{"compound": "Pd at the coincidence interface of Cu(111) with N-terminated TiN(111)", "system": "substituting on the most open Cu site, one solute atom per 0.66 nm², matched at 4:3 surface cells, rotated by 30°, TiN strained by -2.4% and -2.4%", "method": "r2SCAN meta-GGA", "remark": "not checked against measurements; an idealized interface, with no sites tried inside the TiN", "solute segregation energy, referenced to a substitutional site in bulk Cu (negative values favour segregation) [eV]": 0.01}
{"compound": "polar orthorhombic (Pca21) Hf₀.₅Zr₀.₅O₂ with Nd on 18.8% of the cation sites and compensating vacancies on 4.69% of the O sites", "system": "stress-free, one quasi-random Hf13Zr13Nd6O61 cell, single domain, axis 1 the long one and 3 along the polarization as counted from fluorite", "method": "r2SCAN meta-GGA", "remark": "not checked against measurements; the polar phase is strongly distorted", "piezoelectric stress constant e33 [C m⁻²]": -0.17, "piezoelectric stress constant e31 [C m⁻²]": -0.12, "piezoelectric stress constant e32 [C m⁻²]": -0.58, "piezoelectric stress constant e15 [C m⁻²]": 0.14, "piezoelectric stress constant e24 [C m⁻²]": 0.56}
{"compound": "bare Cu(111)", "system": "trichloro(cyclopentadienyl)hafnium adsorbed on a full inhibitor layer of acetylacetone (enol) (bound by Hacac → C5H7O2* + ½ H2; 2.7 per nm²), less one molecule per cell,, 1.48 nm² cell", "method": "transition-state theory on optB88-vdW//r2SCAN+rVV10", "remark": "not checked against measurements; the inhibitors move aside, over an unknown barrier; with estimated vibrations", "Arrhenius activation energy of molecular desorption at 250 °C [eV]": 0.81, "log10 of the rate coefficient for molecular desorption in s⁻¹ at 150 °C": 8.5, "log10 of the rate coefficient for molecular desorption in s⁻¹ at 250 °C": 10.4, "log10 of the rate coefficient for molecular desorption in s⁻¹ at 350 °C": 11.6}
{"compound": "NiI₂(ads) → NiI(ads) + I(ads) on Ni-terminated δ-Ni₂Si(100) (axes b < a < c)", "method": "harmonic transition-state theory on optB88-vdW//rev-vdW-DF2", "remark": "the same calculation in rev-vdW-DF2 missed its lab check on barriers; no saddle, as the path falls straight to the products", "base-10 logarithm of the forward reaction rate constant in s⁻¹ at 200 °C": 13.0, "base-10 logarithm of the forward reaction rate constant in s⁻¹ at 300 °C": 13.1, "base-10 logarithm of the forward reaction rate constant in s⁻¹ at 400 °C": 13.0, "lg(k_rev/s⁻¹) at 300 °C, site-normalised, unit coverages": 10.3}
{"compound": "bulk monoclinic (P21/c) HfO2", "system": "clamped to the polar phase's lattice in its (001) plane, twofold axis a along the polar phase's long axis", "method": "PBEsol on r2SCAN+rVV10 geometries", "remark": "not checked against measurements", "energy relative to the polar phase at that lattice [meV per formula unit]": -53}
{"compound": "gaseous Ti2(C6H15NSi)2(NMe2)4 in the saturated vapor over solid Ti2(C6H15NSi)2(NMe2)4 (C6H15NSi has SMILES CC[Si]([N-2])(CC)CC)", "system": "molecular crystal, space group P21/c, 2 formula units per primitive cell", "method": "PBE0-D4//rev-vdW-DF2", "remark": "the same calculation in rev-vdW-DF2 missed its lab check on differences between like compounds; melting and decomposition are ignored; this method overstates metal-organics' vapor pressures, on average over tenfold", "mole fraction x at the 1 Torr vapor-pressure temperature": 1}
{"compound": "bare W(110) versus amorphous Si3N4 with 4.3 NH2 and 4.3 NH per nm²", "system": "initial uptake of methoxo(methyl)bis(methylcyclopentadienyl)hafnium after the inhibitor butanal (100 Pa; a layer with a one-molecule gap in each cell wherever it stays), precursor at 10 Pa", "method": "transition-state theory on rev-vdW-DF2//r2SCAN+rVV10 (no better than guessing on published processes)", "remark": "this method missed its lab check on sticking probabilities; first steps on ideal surfaces, not a film's selectivity; one patch of a glass that a learned potential made; the slab has a lower form; this approach missed its lab check on selectivity; uptake on W(110) may be too high", "decadic logarithm of the uptake rate ratio r(W(110))/r(Si₃N₄) at 150 °C": 0.4, "decadic logarithm of the uptake rate ratio r(W(110))/r(Si₃N₄) at 250 °C": 0.5, "decadic logarithm of the uptake rate ratio r(W(110))/r(Si₃N₄) at 350 °C": 0.6}
{"compound": "O-site Cl dopant in amorphous InGaZnO (In/Ga/Zn = 3/1/1)", "system": "at an O site originally bonded to Ga at 1.83 Å, In at 2.07 Å, In at 2.20 Å, Fermi level at the conduction band minimum, against ½Cl2 and ½O2", "method": "r2SCAN meta-GGA", "remark": "a learned potential made the glass; not checked against measurements; one site in one model; in a larger cell the conduction band may take its electrons; includes a lasting rearrangement of the glass", "formation energy in charge state -1 [eV]": 3.61}
{"compound": "loss of H⁺ from the neutral complex [HfF₃(OH)(H₂O)₂] to give [HfF₃(OH)₂(H₂O)]⁻ in water", "method": "r2SCAN-D4/SMD//B3LYP-D4 with 12 explicit outer waters", "remark": "the same calculation in ωB97M-V/SMD missed its lab check; the method's mean absolute error on like measurements is 2.6 log units", "acid ionization constant (pK_a) at 25 °C": 5.2}
{"compound": "the third transition state in the aqueous cleavage of the Si-Ge bond of SiH(GeH3)(SiH3)-GeH3 (a cluster model of SiGe) by F⁻", "system": "3 further explicit waters, etchant at 1 mol/L, associative path; at this point: Si-O forms and H transfer", "method": "B3LYP-D4/C-PCM", "Si–Ge distance to the leaving group [Å]": 4.322, "absolute value of the imaginary frequency [cm^-1]": 1295, "r(Si–O, forming) [Å]": 2.048, "∠(incoming group···central atom–leaving group) [deg]": 41}
{"compound": "Ca/O co-substituted wurtzite Al₀.₇₅Sc₀.₂₅N (4.17% of cation sites Ca, 4.17% of anion sites O)", "system": "stress-free, one quasi-random Al34Sc12Ca2N46O2 cell, single domain", "method": "r2SCAN meta-GGA", "remark": "not checked against measurements", "second-order elastic constant C11 [GPa]": 311, "second-order elastic constant C12 [GPa]": 142, "second-order elastic constant C13 [GPa]": 123, "second-order elastic constant C33 [GPa]": 237, "second-order elastic constant C44 [GPa]": 100}
{"compound": "V_O-2H complex in a-InGaZnO with In:Ga:Zn = 1:2:1", "system": "mean over sites", "method": "HISS", "remark": "a learned potential made the glass; not checked against measurements", "lowest single-step barrier from two metal-bound H atoms to one metal-bound H and a hydroxyl in charge state 0 [eV]": 1.35, "Ea,min of a single metal-to-metal H hop, q = 0 [eV]": 0.73}